Simulation summary

BaAl2Te4 (barium aluminum telluride) (P4/nbm), (100)-oriented surface, 4.2 Å thick film | BLYP+D3 (remark: doubtful: it includes the strain energy of another functional's geometry) | surface energy γ: 0.4 J/m²